DFT results

HSE06 on r²SCAN geometries gives an O atom (bonded to 4 Zn; 2.67 Å from the defect) at interstitial H (charge -1; as H on metal; nearest metals Ga at 1.5 Å, Zn at 2.1 Å, Ga at 2.7 Å, Zn at 2.9 Å and Ga at 3.1 Å) in Ga-Zn-O in the amorphous phase (Ga:Zn at. ratio 1:1) (remark: such values missed their lab check; a learned potential made the glass; usually not the lowest form at this charge) a ¹⁷O quadrupolar coupling constant C_Q of 3.27 MHz.
LAK on r²SCAN geometries predicts that an O atom (bonded to 1 In and 2 Ga at 1.82 to 2.22 Å) in amorphous indium gallium zinc oxide with an atomic ratio of In:Ga:Zn = 2:3:1 (quenched structure 8, no defects) (remark: such values missed their lab check; a learned potential made the glass) has a ¹⁷O quadrupolar coupling constant C_Q of 5.67 MHz.
LAK on r²SCAN geometries predicts that an O atom (bonded to 2 In and 2 Zn; 2.84 Å from the defect) at interstitial H (charge -1; as H on metal; nearest metals Ga at 1.7 Å, Zn at 2.2 Å, In at 2.2 Å, Zn at 2.8 Å and In at 3.1 Å) in amorphous indium gallium zinc oxide with an atomic ratio of In:Ga:Zn = 1:1:2 (remark: such values missed their lab check; a learned potential made the glass; usually not the lowest form at this charge; the sign means little, as η is near 1) has a ¹⁷O quadrupolar coupling constant C_Q of -1.01 MHz.
LAK on r²SCAN geometries gives an O atom (bonded to 1 In, 1 Ga and 2 Zn; 2.83 Å from the defect) at an O vacancy (charge +2; the missing O was bonded to 2 In and 1 Ga; nearest metals In at 2.2 Å, Ga at 2.8 Å, In at 3.0 Å, Zn at 3.2 Å and Ga at 3.3 Å) in amorphous indium gallium zinc oxide with an atomic ratio of In:Ga:Zn = 1:3:2 (remark: such values missed their lab check; a learned potential made the glass) a ¹⁷O quadrupolar coupling constant C_Q of 1.56 MHz.